First-principles data

MACE-MPA-0 (machine-learned potential) predicts that Co3Pd2 (space group I4/mmm) has a bulk modulus of 173 GPa.

PET-OMat-S (machine-learned potential) predicts that Ag4MgLi3 (space group Im-3m) has a bulk modulus of 46 GPa.

MACE-MPA-0 (machine-learned potential) gives MoTaC2 (space group P-6m2) a bulk modulus of 361 GPa.

MACE-MPA-0 (machine-learned potential) predicts that Cu3Ni2Co (space group Pmmm) has a bulk modulus of 170 GPa.

PBEsol gives SnSi2Ge3 (space group Imm2) a bulk modulus of 71 GPa.

PBE gives ordered LiTa0.5Nb0.5O3 (space group R-3) a bulk modulus of 143 GPa.

PET-MAD-S 1.6 (machine-learned potential) predicts that AlGa2BAs4 (space group Pm) has a bulk modulus of 76 GPa.

SevenNet-l3i5 (machine-learned potential) gives ordered GaAl0.5In0.5O3 (space group R3) a bulk modulus of 187 GPa.